Compound; Space group; System; Method; Result
Mg2LaLi; Cmcm; (041) surface; r²SCAN; work function 2.8 eV
vanadium monohydride; Cccm; -; r²SCAN; V/N 8 Å3/atom